DFT results

Task: estimate the GFN1-xTB (tight binding) result for trigonal ordered In0.5Ga0.5P0.5As0.5 [P3m1, no. 156] (-1.6% biaxial strain in the (10-10) plane).
Answer: energy relative to the unstrained cell 4.735 meV/atom and mean in-plane stress, positive in tension -1.945 GPa

Task: estimate the SevenNet-l3i5 (machine-learned potential) result for orthorhombic Ag3ZnPt4La2 [C222, no. 21] (+1% biaxial strain in the (100) plane).
Answer: energy relative to the unstrained cell 1.957 meV/atom and mean in-plane stress, positive in tension 1.499 GPa

Q: What does r2SCAN give for cubic perovskite CsYbCl3 [Pm-3m] (+2.4% uniaxial strain along [110], other dimensions held)?
A: The energy relative to the unstrained cell is 2.698 meV/atom and the uniaxial stress, positive in tension is 1.101 GPa.

Q: What does PBEsol give for rhombohedral MgCN2 [R-3m, no. 166] (+2% uniaxial strain along [0001])?
A: The energy relative to the unstrained cell is 4.631 meV/atom and the uniaxial stress, positive in tension is 7.005 GPa.

Q: What does PBEsol give for rhombohedral BiLi2NaI6 [R3, no. 146] (+3% biaxial strain in the (0001) plane, other dimensions held)?
A: The energy relative to the unstrained cell is 7.114 meV/atom and the mean in-plane stress, positive in tension is 1.022 GPa.

Q: What does PET-OMat-S+D3(BJ) (machine-learned potential) give for rhombohedral PtNa2I6 [R-3, no. 148] (+1.5% uniaxial strain along [11-20])?
A: The energy relative to the unstrained cell is 0.425 meV/atom and the uniaxial stress, positive in tension is 0.282 GPa.

Task: estimate the r2SCAN result for trigonal Al3Ga2InSb6 [P3m1, no. 156] (+2% biaxial strain in the (11-20) plane, other dimensions held).
Answer: energy relative to the unstrained cell 9.317 meV/atom and mean in-plane stress, positive in tension 2.364 GPa

Task: estimate the PET-OMAD-S+D3(BJ) (machine-learned potential) result for BaZnO2 [Cmcm] (-1% biaxial strain in the (010) plane).
Answer: energy relative to the unstrained cell 1.727 meV/atom and mean in-plane stress, positive in tension -1.870 GPa

Task: estimate the rigid-ion Morse (force field) result for anatase TiO2 [I41/amd, no. 141] (-2% biaxial strain in the (100) plane).
Answer: energy relative to the unstrained cell 9.387 meV/atom and mean in-plane stress, positive in tension -6.929 GPa

Q: What does PBEsol give for MgCdSTe [R3m] (+2% biaxial strain in the (0001) plane, other dimensions held)?
A: The energy relative to the unstrained cell is 7.025 meV/atom and the mean in-plane stress, positive in tension is 1.963 GPa.

Task: estimate the MEAM (force field) result for B1 AlN (+3.6% shear strain between [110] and [001]).
Answer: energy relative to the unstrained cell 9.419 meV/atom and shear stress 9.836 GPa

Q: What does GFN1-xTB (tight binding) give for tetragonal B2PAs [P-4m2, no. 115] (+4.5% shear strain between [100] and [001])?
A: The energy relative to the unstrained cell is 12.29 meV/atom and the shear stress is 6.983 GPa.

Q: What does rVV10 give for trigonal SnZr2S2Se4 [P3m1, no. 156] (+1.2% uniaxial strain along [11-20])?
A: The energy relative to the unstrained cell is 1.108 meV/atom and the uniaxial stress, positive in tension is 1.157 GPa.

Q: What does r2SCAN give for tetragonal ordered Cd0.8Hg0.2Se0.2Te0.8 [I-4, no. 82] (+2.4% uniaxial strain along [110], other dimensions held)?
A: The energy relative to the unstrained cell is 3.630 meV/atom and the uniaxial stress, positive in tension is 1.410 GPa.

Task: estimate the rMS-RPBEl result for trigonal Al2BP2As [P3m1, no. 156] (-1.5% biaxial strain in the (10-10) plane, other dimensions held).
Answer: energy relative to the unstrained cell 6.594 meV/atom and mean in-plane stress, positive in tension -3.850 GPa

Task: estimate the LDA result for MgCdSSe [P3m1] (-1.5% biaxial strain in the (0001) plane, other dimensions held).
Answer: energy relative to the unstrained cell 4.866 meV/atom and mean in-plane stress, positive in tension -2.108 GPa

Task: estimate the AM05 result for orthorhombic Cd5MgTe6 [C222, no. 21] (+4.5% shear strain between [010] and [001]).
Answer: energy relative to the unstrained cell 3.935 meV/atom and shear stress 0.826 GPa

Q: What does CHGNet 0.3.0+D3(BJ) (machine-learned potential) give for rhombohedral TeSe2 [R-3m, no. 166] (+3% biaxial strain in the (0001) plane, other dimensions held) (remark: doubtful: it relaxed to a cell whose proportions differ from the given one's by over 8%)?
A: The energy relative to the unstrained cell is 7.918 meV/atom and the mean in-plane stress, positive in tension is 1.444 GPa.

Q: What does MACE-MPA-0 (machine-learned potential) give for B2 GaCo (+2% biaxial strain in the (111) plane)?
A: The energy relative to the unstrained cell is 9.864 meV/atom and the mean in-plane stress, positive in tension is 6.338 GPa.

Q: What does PBEsol give for rhombohedral ordered Mg0.25Cd0.25Zn0.5S [R3m, no. 160] (-2.4% uniaxial strain along [11-20])?
A: The energy relative to the unstrained cell is 2.655 meV/atom and the uniaxial stress, positive in tension is -1.669 GPa.

Task: estimate the PET-MAD-S 1.6 (machine-learned potential) result for orthorhombic AlGa2N2P [Imm2, no. 44] (+1.6% biaxial strain in the (001) plane).
Answer: energy relative to the unstrained cell 4.178 meV/atom and mean in-plane stress, positive in tension 2.931 GPa

Task: estimate the PET-OMat-S (machine-learned potential) result for cubic ZnCo2Nb [Fm-3m, no. 225] (+2.4% biaxial strain in the (001) plane, other dimensions held).
Answer: energy relative to the unstrained cell 17.24 meV/atom and mean in-plane stress, positive in tension 8.350 GPa

Task: estimate the SevenNet-0 (machine-learned potential) result for IrPS [P213] (+3.6% uniaxial strain along [001], other dimensions held).
Answer: energy relative to the unstrained cell 15.10 meV/atom and uniaxial stress, positive in tension 8.445 GPa

Task: estimate the SevenNet-l3i5 (machine-learned potential) result for monoclinic Ti3Pb2O8 [C2/m, no. 12] (+1.5% biaxial strain in the (010) plane, other dimensions held).
Answer: energy relative to the unstrained cell 3.191 meV/atom and mean in-plane stress, positive in tension 2.259 GPa

Q: What does r2SCAN give for zinc-blende BP [F-43m, no. 216] (+4.5% shear strain between [110] and [001])?
A: The energy relative to the unstrained cell is 14.56 meV/atom and the shear stress is 8.877 GPa.

Task: estimate the WC result for LiHg2BSe4 [I-4] (+3% biaxial strain in the (001) plane, other dimensions held).
Answer: energy relative to the unstrained cell 12.61 meV/atom and mean in-plane stress, positive in tension 2.948 GPa

Task: estimate the r2SCAN result for InAl3P3Sb [Pmm2] (+3% biaxial strain in the (001) plane, other dimensions held).
Answer: energy relative to the unstrained cell 21.11 meV/atom and mean in-plane stress, positive in tension 4.448 GPa

Q: What does PBEsol give for trigonal ordered Mg0.5Zn0.5O [P-3m1, no. 164] (-0.5% uniaxial strain along [0001])?
A: The energy relative to the unstrained cell is 0.237 meV/atom and the uniaxial stress, positive in tension is -1.371 GPa.

Q: What does r2SCAN give for orthorhombic MgCaO2 [Pmmn, no. 59] (+2.4% biaxial strain in the (001) plane, other dimensions held)?
A: The energy relative to the unstrained cell is 12.87 meV/atom and the mean in-plane stress, positive in tension is 7.047 GPa.

Q: What does PBEsol give for triclinic Ru3As7P5 [P1, no. 1] (+2% uniaxial strain along [010])?
A: The energy relative to the unstrained cell is 3.871 meV/atom and the uniaxial stress, positive in tension is 3.591 GPa.

Task: estimate the SevenNet-0 (machine-learned potential) result for rhombohedral PtCuF6 [R-3, no. 148] (-2% uniaxial strain along [0001]).
Answer: energy relative to the unstrained cell 0.550 meV/atom and uniaxial stress, positive in tension -0.664 GPa

Q: What does PBEsol give for β-Li3Sb (+1% biaxial strain in the (001) plane)?
A: The energy relative to the unstrained cell is 0.447 meV/atom and the mean in-plane stress, positive in tension is 0.455 GPa.